BaCdFP (100) (P4/nmm), thickness t = 13.1 Å; r2SCAN+D3(BJ); surface energy γ 0.89 J/m²
Eu4SeS3 (Pm-3m); PW91; total magnetic moment per atom 3.47 μ_B/atom
NbP2Ta (Cm), neutral H at an interstitial site, 24-atom host supercell; r2SCAN; displacement d_max of the most displaced host atom 0.038 Å
C4HfMgOs2 (P4mm), neutral C vacancy (site 2 of 4), 32-atom host supercell; PBE; density of states within about 0.4 eV of the Fermi energy 0.407 states/eV per atom